DFT results

- rhombohedral Cs₃K₂AgSb₂ (R3̄m, #166): SevenNet-l3i5 (machine-learned potential) volume 43.6 Å3/atom